Simulation summary

| Formula | Case | Method | Remark | Effective correlation energy U (charge -1) [eV] |
|---|---|---|---|---|
| interstitial C near the interface of SiO2 on the polar faces of 4H-SiC (model 3) | 3.6 Å into the 4H-SiC from interface 2, the C face, (000-1), of 4H-SiC against SiO2, bonded to 1 C + 3 Si at charge +2, bonded to 1 C + 3 Si at charge -2 | HISS | one site in one model; includes a wider rearrangement of the stack; not converged with the cell's size; its depth differs with its charge; the same calculation in HSE06 missed its lab check | 1.00 |